DFT results

crystal & symmetry & method & result \\
\hline
Ti3Ni4Zn & No. 166 & r2SCAN meta-GGA & interband imaginary permittivity ε″ at 0.5 eV 75; interband imaginary permittivity ε″ at 0.75 eV 34; interband imaginary permittivity ε″ at 1 eV 24; interband imaginary permittivity ε″ at 1.25 eV 19; interband imaginary permittivity ε″ at 1.5 eV 14; interband imaginary permittivity ε″ at 2 eV 13 \\
La3Ag4P4O2 & No. 139 & r2SCAN meta-GGA & interband imaginary permittivity ε″ at 3 eV 12; interband imaginary permittivity ε″ at 5 eV 7.2 \\